DFT results

| Compound | Space group | Theory | Remark | Maximum zone-center phonon frequency (no LO-TO splitting) [1/cm] |
|---|---|---|---|---|
| AuIr5 | P4/mmm | PET-OMAD-S (machine-learned potential) | without LO-TO splitting | 203 |
| BiCsTe2 | R3m | r2SCAN meta-GGA | without LO-TO splitting | 126 |
| BaCdMnZn2As2O2 | I4mm | SevenNet-0 (machine-learned potential) | without LO-TO splitting | 417 |
| Cs3MoO3Cl3 | R3 | PET-MAD-S 1.6+D3(BJ) (machine-learned potential) | without LO-TO splitting | 918 |
| GaCuNi3Ca2Si | P3m1 | DFT (PBEsol) | without LO-TO splitting | 354 |
| CuPd3Fe | Cmcm | EAM (force field) | without LO-TO splitting | 232 |
| Bi2Yb4O | I4/mmm | vdW-DF2 | without LO-TO splitting | 283 |
| Ni7Si | P-6m2 | PET-OMat-S (machine-learned potential) | without LO-TO splitting | 315 |
| RhCo2Ru2Al5 | P4/mmm | MACE-MPA-0 (machine-learned potential) | without LO-TO splitting | 350 |
| InAuAgBa2 | Imm2 | PET-MAD-S 1.6 (machine-learned potential) | without LO-TO splitting | 103 |
| CuLi5O2Te | P4/mmm | MACE-MPA-0 (machine-learned potential) | without LO-TO splitting | 622 |
| TiSr4GeO8 | Cmmm | MACE-MPA-0 (machine-learned potential) | without LO-TO splitting | 746 |
| GaAsS4 | I-4 | HSE06 hybrid DFT | without LO-TO splitting | 423 |
| Cu9PtAg2Ni3 | Cm | EAM (force field) | without LO-TO splitting | 262 |
| Pb2InYO7 | Imma | HSE06 hybrid DFT | without LO-TO splitting | 698 |
| PtSn3S7Te | R3m | DFT (PBEsol) | without LO-TO splitting | 333 |